optB88-vdW//rev-vdW-DF2 predicts that the elementary step CH3C(CH)CHC(C)CH2* + O* → CH3C(C)CHC(C)CH2* + OH* on Ru(10-15) (remark: not checked against measurements) has a surface reaction energy ΔE, each adsorbate in its own cell of -0.47 eV.

r²SCAN+rVV10//rev-vdW-DF2 gives the elementary step C2H5* + O* → CH3CH* + OH* on Cu(111) (remark: not checked against measurements) a surface reaction energy ΔE, each adsorbate in its own cell of 0.03 eV.

ωB97M-V//r²SCAN+rVV10 predicts that the reaction O-H* + O-BCl2* → (O)2BCl* + HCl (later ligand exchange; following O-H* + BCl3 → O-BCl2* + HCl; the grafted B is bonded to one O and one OH of the surface) on amorphous SiO2 surface bearing 4.1 OH groups per nm² (1.45 nm² cell) (remark: not checked against measurements; one patch of a glass that a learned potential made) has an E_rxn to fully separated products of -0.08 eV, a ΔE_r to the adsorbed product state, prior to desorption of -0.30 eV and a desorption energy of the volatile product of 0.22 eV.

rev-vdW-DF2//r²SCAN+rVV10 predicts that the reaction [C4H4N]* + Hf(NMe2)4 → NMe2* + [C4H4N]Hf(NMe2)3 (Hf(NMe2)4 = tetrakis(dimethylamido)hafnium) at a full inhibitor layer of pyrrole (bound by pyrrole + OH* → C4H4N* + H2O; 3.3 per nm²) on a-HfO2 with an OH site density of 6.7 sites/nm² (1.19 nm² cell) (remark: not checked against measurements; in the adsorbed product the ligand only bridges to the surface; one patch of a glass that a learned potential made; other bonds change too) has an energy change of reaction from isolated reactants to adsorbed products of -0.28 eV.